## Se3Zr (space group Cmcm, No. 63), at 4 GPa
r2SCAN+D3(BJ) results
remark: doubtful: the gap is so narrow that the bands may be crossed or inverted
theoretical bandgap energy: 0.03 eV
measured: Se3Zr (Se3Zr type, P21/m) at ambient pressure: optical gap 1.25 eV

## Ag7Pb3 (space group C2/m, No. 12), at 5 GPa
HSE06 results
theoretical bandgap energy: 0.00 eV